Computed values

Task: estimate the r2SCAN result for a TaH(001) slab in Cccm (Ta termination above H and, on the other side, H termination above Ta).
Answer: average surface energy of the two slab faces 2.56 J/m^2 and directionally averaged mean tensile surface stress f 4.6 N/m

Q: What does r2SCAN give for a Zr3Al3C5(10-11) slab in P63/mmc (Zr termination above Zr and C and, on the other side, Zr termination above C)?
A: The average surface energy of the two slab faces is 3.19 J/m^2 and the directionally averaged mean tensile surface stress f is -1.4 N/m.

Q: What does r2SCAN give for a Mg3Ta2Al18(110) slab in Fd-3m (Mg2TaAl4 termination above 3 Al and, on the other side, 3 Al termination above 2 Al)?
A: The average surface energy of the two slab faces is 1.36 J/m^2 and the directionally averaged mean tensile surface stress f is 1.2 N/m.

Q: What does r2SCAN give for a Ti3Mn3SiAs2(0001) slab in P-62m (Ti3Si termination above Mn3As2 and, on the other side, Mn3As2 termination above Ti3Si)?
A: The average surface energy of the two slab faces is 1.76 J/m^2 and the directionally averaged mean tensile surface stress f is 0.3 N/m.

Task: estimate the r2SCAN result for the (010) surface of TiNb3B4 in Pmm2 (ending in TiNbB2 over Nb2B2 and, on the other side, ending in Nb2B2 over TiNbB2).
Answer: average surface energy of the two slab faces 3.92 J/m^2 and directionally averaged mean tensile surface stress f 1.9 N/m

Task: estimate the r2SCAN result for a Lu2CoAl3(10-11) slab in P63/mmc (half a plane of Lu termination above Al and, on the other side, half a plane of Lu termination above Lu and 2 Al).
Answer: average surface energy of the two slab faces 1.67 J/m^2 and directionally averaged mean tensile surface stress f 1.6 N/m

Q: What does r2SCAN give for a L21 ScPd2Al(111) slab (Sc termination above Pd and, on the other side, Pd termination above Al)?
A: The average surface energy of the two slab faces is 1.59 J/m^2 and the directionally averaged mean tensile surface stress f is 2.8 N/m.

Q: What does r2SCAN give for the (20-1) surface of Cu2B2SeS3 in C2 (ending in S over B and, on the other side, ending in Cu over S)?
A: The average surface energy of the two slab faces is 0.53 J/m^2, the depth of empty surface states below the conduction band minimum is 0.12 eV and the directionally averaged mean tensile surface stress f is -0.6 N/m.

Q: What does r2SCAN give for the (211) surface of CuVO3 in Im-3 (ending in O over O and Cu2V2O2 and, on the other side, ending in O over O and O)?
A: The average surface energy of the two slab faces is 0.67 J/m^2 and the directionally averaged mean tensile surface stress f is 0.5 N/m.

Task: estimate the r2SCAN result for a Cu2CdO4(101) slab in I41/a (half a plane of O termination above O and Cd and, on the other side, half a plane of O termination above O and O).
Answer: average surface energy of the two slab faces 1.61 J/m^2 and directionally averaged mean tensile surface stress f 0.3 N/m

Q: What does r2SCAN give for an YNi4Al8(101) slab in I4/mmm (Al termination above Ni2Al2 and, on the other side, Al termination above YNi2Al2)?
A: The average surface energy of the two slab faces is 1.78 J/m^2 and the directionally averaged mean tensile surface stress f is 1.2 N/m.

Q: What does r2SCAN give for a TiCrC(0001) slab in P-62m (Ti3C termination above Cr3C2 and, on the other side, Cr3C2 termination above Ti3C)?
A: The average surface energy of the two slab faces is 2.64 J/m^2 and the directionally averaged mean tensile surface stress f is 5.1 N/m.

Q: What does r2SCAN give for a La6NiGa2(0001) slab in P-62m (La3Ga2 termination above La3Ni and, on the other side, La3Ni termination above La3Ga2)?
A: The average surface energy of the two slab faces is 0.82 J/m^2 and the directionally averaged mean tensile surface stress f is 0.9 N/m.

Q: What does r2SCAN give for a C14 TiZn2(0001) slab in P63/mmc (3 Zn termination above Ti and, on the other side, Ti termination above Zn)?
A: The average surface energy of the two slab faces is 1.76 J/m^2 and the directionally averaged mean tensile surface stress f is 1.8 N/m.

Q: What does r2SCAN give for a TbMgSn(101) slab in I4/mmm (Mg termination above Tb and, on the other side, Tb termination above Sn)?
A: The average surface energy of the two slab faces is 1.34 J/m^2 and the directionally averaged mean tensile surface stress f is 0.4 N/m.

Task: estimate the r2SCAN result for the (100) surface of NbFe4Ru in F-43m (ending in 2 Fe over Nb and, on the other side, ending in Ru over 2 Fe).
Answer: average surface energy of the two slab faces 2.65 J/m^2 and directionally averaged mean tensile surface stress f 1.8 N/m